Calculated properties

At the HSE06 level, a Na substitutional on Hf in monoclinic HfO2 (μ_tot(q = +2) = 3 μB, μ_tot(q = +1) = 2 μB) (remark: the spin is unsure; the same atoms are lower as another defect; the host itself traps this carrier about as well) shows a transition level above valence band (+2/+1) of 0.42 eV and a transition level below conduction band (+2/+1) of 5.30 eV.